Compound & System & Theory & Remark & Eb (positive if bound) vs. interstitial H 4.7 Å into amorphous InGaZnO4, EF at the valence band maximum of amorphous InGaZnO4 [eV] & Binding energy versus interstitial H 4.7 Å into amorphous InGaZnO4, positive if bound, EF at the center of the a-InGaZnO4 band gap [eV] & Binding energy versus interstitial H 4.7 Å into amorphous InGaZnO4, positive if bound, n-type limit with EF at the a-InGaZnO4 CBM [eV] \\
\hline
Ge substituting for Ga, with H added, near the a-Al2O3/a-InGaZnO4 interface & 2.2 Å from interface 1 on the amorphous InGaZnO4 side & HSE & one site in one model; includes a wider rearrangement of the stack; not checked against measurements & -0.13 & -0.13 & -0.13 \\